Calculated properties

When cubic Al3Cu (space group Pm-3n, No. 223) is calculated with r²SCAN, the bulk modulus is 101 GPa.

We ran AM05+U on tetragonal BiO2Y2 (space group I4/mmm, No. 139) and found that its density of states within about 0.2 eV of the Fermi level is 0.117 states/eV per atom.

We ran Stillinger-Weber (force field) on zinc telluride (-2.4% uniaxial strain parallel to [110]) and found that its energy relative to the unstrained cell is 2.826 meV/atom and its uniaxial stress, positive in tension is -1.364 GPa.

When tetragonal Ba4O10Zr3 (space group I4/mmm, No. 139) is calculated with rigid-ion Morse (force field), the bulk modulus is 142 GPa.